Computed values

We ran r2SCAN+U on ZnFe(CO3)2 in P-1 (at 300 K) and found that its frequency below which heat is carried in 100 nm grains (50%) is 104 cm-1 and its frequency below which heat is carried in 100 nm grains (90%) is 249 cm-1. When rocksalt scandium nitride is calculated with r2SCAN, the mean phonon frequency (Sc) is 284 cm-1 and the mean phonon frequency (N) is 478 cm-1.